Computed values

1. orthorhombic Mg<sub>5</sub>Y (space group Cmmm): AM05 average DOS within approximately ±0.2 eV of the Fermi level 0.605 states/eV per atom
2. hexagonal Lu<sub>4</sub>SnC<sub>2</sub>Bi (space group P-6m2): PET-OMat-S (machine-learned potential) (remark: without LO-TO splitting) highest-frequency Γ mode without LO–TO splitting 473 cm^-1
3. tetragonal VRuSi (space group I4mm), lattice fixed to that of MoRuSi: GGA-PBEsol average DOS within approximately ±0.2 eV of the Fermi level 0.791 states/eV per atom, Fermi velocity averaged over the Fermi surface 2.872 10⁵ m/s, orientationally averaged unscreened plasma frequency 4.055 eV, Drude ħω_p (ab-plane component) 3.775 eV, c-axis Drude plasma frequency 4.565 eV, (ρλ)_avg over directions 11.07 10⁻¹⁶ Ω m²
4. orthorhombic ZrPdGeSi (space group Pmn2<sub>1</sub>): r2SCAN+SOC average DOS within approximately ±0.2 eV of the Fermi level 0.241 states/eV per atom
5. orthorhombic Ag<sub>2</sub>CdTiSe<sub>2</sub>Te<sub>2</sub> (space group Fmm2): r²SCAN E<sub>f</sub> -0.5 eV atom⁻¹
6. tetragonal MoCu<sub>4</sub>Al<sub>3</sub> (space group P4/mmm): GGA-PBEsol lowest optical-branch frequency at the BZ center (negative for an imaginary mode) 118.6 cm^-1
7. VTi2SiC4 (space group P3m1), -0.5% uniaxial strain along [11-20]: vdW-DF-cx average DOS within approximately ±0.2 eV of the Fermi level 0.346 states/eV per atom
8. monoclinic NiCu<sub>5</sub> (space group P2/m): HSE E<sub>f</sub> 0.0 eV atom⁻¹
9. monoclinic Pb<sub>3</sub>CdTe<sub>4</sub> (space group C2/m): GFN1-xTB (tight binding) atomic volume 30 A^3/atom
10. CsRbNa2Se2 (space group P4mm): LDA calculated bandgap 1.7 eV
11. orthorhombic CsRbNa<sub>2</sub>Ti<sub>2</sub>O<sub>6</sub> (space group Amm2), uniaxial [100] strain of +1.2%: r2SCAN+D3(BJ) calculated minimum direct band gap 4.113 eV
12. cubic ZrV<sub>3</sub>C<sub>4</sub> (space group Pm-3m): GGA-PBEsol average DOS within approximately ±0.2 eV of the Fermi level 0.552 states/eV per atom, isotropic shear modulus μ (Hill approximation) 200.1 GPa, Young's modulus (Voigt–Reuss–Hill average) 486.5 GPa, elastic stiffness constant C<sub>11</sub> 605.1 GPa, elastic stiffness constant C<sub>12</sub> 125.6 GPa, elastic stiffness constant C<sub>44</sub> 177.2 GPa